Computed values

ZrSSe, 2D sheet, keeping the PtSSe lattice | GGA-PBEsol | mean distance to the nearest neighbour 2.574 Å | height between the outermost atoms 3.086 Å | mean distance from the Zr site to its 6 nearest neighbours 2.598 Å